With PBEsol, we obtain for Cd4S2SeTe (P3m1, #156) an energy of formation of -0.53 eV per atom.
Calculations on Co2TaAl (P4/mmm, #123) with PBEsol yield an energy of formation of -0.41 eV per atom.
With vdW-DF-cx, we obtain for Cu3BiSe4 (I-42m, #121) (remark: doubtful: it includes the strain energy of another functional's geometry) an energy of formation of -0.05 eV per atom.
Calculations on BaSrSn2Cl12 (R-3m) with r²SCAN (remark: doubtful: it includes the strain energy of another functional's geometry) yield an energy of formation of -1.72 eV per atom.
Calculations on Fe3CoPt2Ni2 (Pmmm) with r²SCAN (remark: doubtful: it includes the strain energy of another functional's geometry) yield an energy of formation of -0.22 eV per atom.
Calculations on Ti4CrCu3 (P4/mmm) with PBEsol yield an energy of formation of -0.06 eV per atom.
Calculations on Hf4C3O (Cmmm, #65) with LDA (remark: doubtful: it includes the strain energy of another functional's geometry) yield an energy of formation of -1.56 eV per atom.
Calculations on C6H23N3NiO7Se (P-1, #2) with rVV10 yield an energy of formation of -0.50 eV per atom.
With PET-OMat-S (machine-learned potential), we obtain for Mo2Ru3Ni3 (P-6m2, #187) an energy of formation of -0.03 eV per atom.
Calculations on MoAu5 (Cmmm, #65) with BEEF-vdW (remark: not the ground state) yield an energy of formation of 0.27 eV per atom.
Calculations on TaRh2B4 (Immm) with BLYP yield an energy of formation of -0.35 eV per atom.
With MACE-MPA-0 (machine-learned potential), we obtain for Au2Pb5 (R-3m, #166) an energy of formation of -0.02 eV per atom.
With PBEsol, we obtain for PtNi3SiGe (P-6m2, #187) an energy of formation of -0.36 eV per atom.
With LDA, we obtain for YMnPdGe2 (I-4m2, #119) (remark: doubtful: it includes the strain energy of another functional's geometry) an energy of formation of -0.60 eV per atom.
With MS1, we obtain for Fe3Cu2Co2 (C2/m, #12) (remark: doubtful: it includes the strain energy of another functional's geometry) an energy of formation of 0.05 eV per atom.
Calculations on Zr2MnIr2RhAl2 (P-4m2) with MACE-MPA-0 (machine-learned potential) yield an energy of formation of -0.76 eV per atom.
With PBEsol, we obtain for AgInSe2 (Fd-3m, #227) an energy of formation of -0.33 eV per atom. Experiment gives AgInSe2 (I-42d) a formation enthalpy of -241.8 kJ/mol.
Calculations on La2P (I4/mmm, #139) with PBEsol yield an energy of formation of -1.00 eV per atom.
With SOGGA, we obtain for Ca2MnZnO2SeS (P3m1) (remark: doubtful: it includes the strain energy of another functional's geometry) an energy of formation of -1.72 eV per atom.
Calculations on Ba4Au2BiP (Pmmm) with r2SCAN+D3(BJ) (remark: doubtful: it includes the strain energy of another functional's geometry) yield an energy of formation of -1.04 eV per atom.
Calculations on Hf2Ni2Zn3 (C2/m, #12) with r²SCAN yield an energy of formation of -0.40 eV per atom.
With optB88-vdW, we obtain for TaPd5Si (P4/mmm) an energy of formation of -0.47 eV per atom.
Calculations on MgSc5Cu3Ni3 (Imm2, #44) with r²SCAN yield an energy of formation of -0.34 eV per atom.
With RPA@r2SCAN, we obtain for AuSnBi (P3m1, #156) (remark: doubtful: it includes the strain energy of another functional's geometry) an energy of formation of 0.00 eV per atom.
Calculations on LuPt5As (P4/mmm, #123) with WC (remark: doubtful: it includes the strain energy of another functional's geometry) yield an energy of formation of -0.74 eV per atom.
With vdW-DF-cx, we obtain for TaW2Ge (Ama2, #40) (remark: doubtful: it includes the strain energy of another functional's geometry) an energy of formation of -0.01 eV per atom.
Calculations on ZrNbGe (P4/nmm, #129) with r²SCAN yield an energy of formation of -0.77 eV per atom.
Calculations on RbKHgTe (F-43m, #216) with PBEsol yield an energy of formation of -0.72 eV per atom.
Calculations on GaSeTe (P1, #1) with r²SCAN yield an energy of formation of -0.34 eV per atom.
Calculations on Cu2GeP2 (I-42d, #122) with mBEEF (remark: doubtful: it includes the strain energy of another functional's geometry) yield an energy of formation of 0.01 eV per atom.
With MACE-MPA-0 (machine-learned potential), we obtain for Sr2ZnO2I2 (C2/m) an energy of formation of -2.11 eV per atom.
With r²SCAN, we obtain for LaBi2 (Cmmm, #65) (remark: doubtful: it includes the strain energy of another functional's geometry) an energy of formation of -0.82 eV per atom.